Calculated properties

Calculations on ZrAl4C4 [P-3m1] with r2SCAN meta-GGA yield an enthalpy of formation of -0.40 eV/atom.